Calculated properties

zinc-blende MgTe (+4.5% shear, axes [001] and [110]) was studied in LDA, where its mean high-frequency relative permittivity equals 5.672 and its directionally averaged long-wavelength refractive index equals 2.382.

Within r²SCAN, Li3 P1 S4 [I-42m] (in the Li3PSe4 lattice) is found to have a mean nearest-neighbor separation of 2.284 angstrom and an average S-site bond length (4 nearest neighbors) of 2.494 angstrom.

B4 Ga3 P7 [I-4m2] (biaxially strained by -1% in the (100) plane) was studied in PBEsol, where its cell volume per atom equals 14.6 Å³ per atom.

As3 In5 N2 [R3m] (under 3 GPa) was studied in PBEsol, where its cell volume per atom equals 21.7 Å³ per atom.

Within PBEsol, Al7 Co1 [Fm-3m] is found to have a DOS within ~0.2 eV of E_F of 0.530 states/eV per atom.

BaMg2Zn2 [C2/m] was studied in PBEsol, where its electron-phonon resistivity at 300 K equals 36.7 μΩ cm.

Ga2GeSe [I-42d] (at 2 GPa) was studied in revM06, where its calculated E_g equals 2.77 eV.

KNaNb2O6 [R3m] was studied in HISS, where its calculated E_g equals 4.40 eV.